Calculated properties

r2SCAN run on amorphous mixed oxide of indium, gallium and zinc in the atomic proportions 2:1:1, Zn atom (bonded to 4 O; 3.72 Å from the defect) at an O vacancy (charge 0; the missing O was bonded to 1 In, 1 Ga and 2 Zn; nearest metals In at 1.5 Å, Ga at 1.8 Å, Zn at 1.8 Å, Zn at 2.8 Å and Ga at 3.7 Å) (remark: not checked against measurements; a learned potential made the glass; with the core hole its sign may differ) finished: initial-state Zn 1s binding energy relative to the average for zinc in the defect-free film = -0.46 eV, Zn 1s binding energy shift without final-state effects, relative to the same atom in the absence of the defect = 0.19 eV
B3LYP-D4/C-PCM run on the second transition state in the aqueous cleavage of the Si-O bond of Si(OH)3-OSn(OH)3 (a cluster model of a silicate of Sn) by H3PO4, 3 further explicit waters, etchant at 1 mol/L, associative path; at this point: H transfer finished: Si–O(leaving group) distance = 1.654 Å, magnitude of the imaginary frequency ν‡ = 694 cm-1
r2SCAN + T-matrix and Boltzmann transport run on magnesium oxide (Fm-3m, cubic), substitutional titanium on the magnesium site, charge state +2, free-carrier scattering neglected, defect concentration 1 × 10²⁰ cm⁻³ (remark: this method missed its lab check on dopants that give free carriers; the defect's scattering is probably a little low) finished: mean defect scattering rate of 2 THz phonons = 0.11 ns⁻¹, mean defect scattering rate of 3 THz phonons = 0.56 ns⁻¹, mean defect scattering rate of 4 THz phonons = 2.2 ns⁻¹, mean defect scattering rate of 6 THz phonons = 69 ns⁻¹, mean defect scattering rate of 8 THz phonons = 98 ns⁻¹, mean defect scattering rate of 12 THz phonons = 150 ns⁻¹
r2SCAN+rVV10 run on bare Ge(100), with buckled dimers (p(2×2)), reaction Ge2H6 → GeH3* + GeH3*, 1.28 nm² cell finished: Ge-Ge distance at the transition state (a bond that the reaction forms, shorter of two) = 2.66 Å, Ge-Ge distance at the transition state (a bond that the reaction forms, longer of two) = 2.70 Å, interatomic Ge–Ge distance at the TS for a bond that breaks = 2.66 Å, TS imaginary frequency (lower bound) = 133 cm-1
LAK on r2SCAN geometries run on indium gallium oxide (amorphous, 1 In per 1 Ga), Ga atom (bonded to 5 O at 1.85 to 2.01 Å), melt-quench model no. 2, without defects (remark: such values missed their lab check; a learned potential made the glass) finished: C_Q (e²qQ/h) of ⁷¹Ga = -16.2 MHz
r2SCAN run on quartz (silica) (P3₂21, trigonal), fluorine interstitial defect, charge -1, C1 symmetry, atom: the defect's F, with 1 Si as neighbours finished: largest wavenumber from the one-atom partial Hessian (rest of the lattice frozen) = 535 cm-1, middle principal Einstein frequency of the atom with the rest of the lattice held fixed = 353 cm-1, Einstein wavenumber along the softest principal axis (all other atoms fixed) = 287 cm-1
r2SCAN run on indium zinc oxide (amorphous, 2 In per 1 Zn), H atom (of a hydroxyl; nearest O at 0.979 and 2.04 Å; its O has In at 2.19 Å (which has 5 O), In at 2.25 Å (6 O), In at 2.42 Å (6 O)) at an O vacancy holding two H (charge +2; as one H on metal and a hydroxyl; the missing O was bonded to 4 In; nearest metals In at 2.1 Å, In at 2.2 Å, In at 2.7 Å, In at 3.1 Å and In at 3.5 Å) (remark: such values missed their lab check, which had only other elements; a learned potential made the glass) finished: ²H quadrupole coupling constant C_Q = 0.255 MHz, electric field gradient asymmetry parameter = 0.08
r2SCAN run on O at the Σ11 (113)[1-10] symmetric tilt grain boundary in fcc Ir, substituting for Ir 0.5 Å from the boundary plane, one solute atom per 0.86 nm² (remark: this method missed its lab check; the solute relaxes over 1 Å off that site) finished: segregation energy relative to a substitutional site in bulk Ir (negative = favorable segregation) = -0.61 eV